DFT results

With HSE06 ΔSCF on r2SCAN geometries, we obtain for a Ga atom (neighbours O at 1.88, 1.90, 1.97 and 2.01 Å; H at 1.65 Å; nearest metal Ga at 2.94 Å; 1.65 Å from the defect) at an O vacancy holding one H (charge +1; as H on metal; the missing O was bonded to 2 Ga and 1 Zn; nearest metals Zn at 1.7 Å, Ga at 1.8 Å, Ga at 3.1 Å, Ga at 3.3 Å and Ga at 3.3 Å) in amorphous Ga-Zn oxide (Ga:Zn = 2:1) (remark: not checked against measurements; a learned potential made the glass; without the cell's charged background, about 0.2 eV higher per unit of positive charge) a core-level Ga 2p binding-energy shift (relative to its element's mean in the defect-free film) of 0.05 eV.